Calculations on ordered In0.5Ga0.5F3 (R-3) with r2SCAN+rVV10 yield a bulk elastic modulus of 40 GPa.

With DFT-r2SCAN, we obtain for KThPt4 (F-43m) (face: (1 0 0)) (remark: with most of the surface rearranged) a surface energy weighted by Wulff facet area fractions of 0.93 J m⁻², a largest {hkl} Wulff area fraction of 58 %, a flatness of the Wulff polyhedron of 1, an elongation of the equilibrium crystal shape of 1, a sphericity (Wulff construction) of 0.93 and an energy of formation of a 5 nm nanocrystal of -0.637 eV/atom.

With r2SCAN+rVV10, we obtain for PtAuSn2 (P-3m1) a bulk elastic modulus of 118 GPa.

Calculations on La4Al3O10 (I4/mmm) with DFT-r2SCAN yield a shear modulus of 113 GPa and a Young modulus of 284 GPa.

With r2SCAN+rVV10, we obtain for the (33-1) B3AsP2 surface (Cc) a surface energy σ of 2.1 J m⁻².

With DFT-r2SCAN, we obtain for the (110) Hf2ReRh surface (Fm-3m) a surface energy σ of 2.6 J m⁻².

Calculations on α-silver aluminate with r2SCAN+rVV10 yield a shear modulus of 63 GPa and a Young modulus of 168 GPa.

Calculations on the (11-1) Cu5GaSi2Se8 surface (P1) with DFT-r2SCAN (remark: may be polar) yield a surface energy σ of 0.4 J m⁻².